Computed values

Si0.5Ge0.5(100)-(2×1), with one H on each dimer atom, etch step (*Si)SiH3 → *SiH + SiH2(g) (SiH2 leaving; once the site has reacted with 2 H2), at the Si that starts bonded to H at 1.48, H at 1.49, H at 1.49 and Si at 2.35 Å, whose 1.48 Å bond breaks, whose 2.35 Å bond breaks, 1.22 nm² cell | r2SCAN+rVV10 (remark: may include the relief of strain in an etched pit; one random arrangement of the alloy) | length of the newly formed Si–H bond in the product 1.48 Å
hexagonal germanium dioxide, Hf at the Ge position adjacent to Hf at the Ge position, charge +1, spin 1/2, about C1 symmetry, nucleus: O with 2 Hf at 2.09 to 2.13 Å, with the most spin | DD-PBE0 on HSE06 geometries (remark: a lower, rearranged state exists) | a$_{iso}$(¹⁷O) -50.3 MHz | anisotropic ¹⁷O hyperfine coupling constant b (A∥ = a + 2b) -130 MHz | ¹⁷O nuclear quadrupole coupling e²Qq/h -15.3 MHz | spin density integrated over the atom's Voronoi cell 0.901 electrons
bare (0001) surface of α-Al$_{2}$O$_{3}$, surface Al atom (bonded to 3 O, and to Cl of the adsorbate; 0.3 Å above the adsorbate-free surface's top heavy atom; one of 3 alike) beside intact adsorbed NbCl5, adsorption density 0.73 nm⁻² | PBEsol ΔSCF on r2SCAN+rVV10 geometries (remark: its lab check passed, but had no case like this; its calibration, in a metal, may not carry over; at best metastable, as a reacted form is lower) | Al 2p3/2 core-level binding energy (CLBE, from the surface's pre-adsorption vacuum level, aligned to one measured peak) 78.71 eV
a-GeSe, reaction Ge-Se + NH3 → Ge-NH2 + H-Se of one molecule with one Ge-Se bond, one representative site, d(Ge–Se) = 2.4 Å, ∠Ge–Se–Ge = 98°, attacked Ge bound to 4 Se, leaving Se to 2 Ge | r2SCAN on r2SCAN+rVV10 geometries (remark: not checked against measurements; a learned potential made the glass; other bonds change too) | energy of the pre-reaction complex relative to the gas-phase molecule and the bare glass 0.44 eV
hexagonal boron nitride, Mg at the B position adjacent to C at the B position, at the measured lattice, charge +1, spin 1/2, about C1 symmetry, nucleus: B with 3 N at 1.43 to 1.46 Å, 1.43 Å from the atom with the most spin | HSE06 (remark: in a test radical the isotropic part was over 25% off the all-electron value) | smallest-magnitude principal value of the ¹¹B hyperfine tensor 1.61 MHz | principal ¹¹B hyperfine coupling constant with the second-largest absolute value -12.6 MHz | largest-magnitude principal value of the ¹¹B hyperfine tensor -15.6 MHz | core-polarization contribution to the ¹¹B isotropic hyperfine coupling constant -0.15 MHz
Ge(100)-(2×1), with one H on each dimer atom, reaction Ge-H* + SiCl4 → Ge-Cl* + SiHCl3 (ligand's swap with surface hydrogen), 1.28 nm² cell | ωB97M-V//r2SCAN+rVV10 with a CCSD(T) cluster correction (remark: not checked against measurements) | activation barrier relative to the adsorbed state 1.77 eV | E$_{TS}$ relative to separated reactants 1.34 eV | energy barrier of the reverse surface reaction, from adsorbed products 1.61 eV | overall barrier height, largest energy difference between any state and a later, higher one, counting desorption 1.77 eV
the aqueous cleavage of the Si-O bond of Si(CH3)F2-OSiH3 (a cluster model of a low-k organosilicate) by F⁻, 3 further explicit waters, etchant at 1 mol/L, associative path | ωB97M-V/C-PCM//B3LYP-D4 (remark: this method missed its lab check; no saddle was found, so a constrained structure stands in for it) | G(TS2) − G(separated reactants) for the Si–O bond-breaking step at 25 °C 75.9 kJ mol⁻¹
4H-silicon carbide, F interstitial defect adjacent to a Si vacancy, 4H polytype, charge -2, Cs symmetry, local vibrational mode: the only one, mainly a stretch of C-F | HSE06 at r2SCAN's lattice (remark: may lie within the host's longitudinal optical band) | ν$_{harm}$ 1040 cm-1